Simulation summary

Compound & Space group & Case & Functional & Result \\
\hline
Ag2Sn2SiGeSe8 & #5 & - & r²SCAN & near-Fermi-level density of states (DOS, window half-width ≈ 0.4 eV) 0.362 states/eV per atom; maximum phonon frequency at Γ (simulation cell) 415.9 cm-1 \\
CaGe2P2 & R-3m & Sb substituting for Ge, 1 in 14 & LDA & near-Fermi-level density of states (DOS, window half-width ≈ 0.4 eV) 0.189 states/eV per atom \\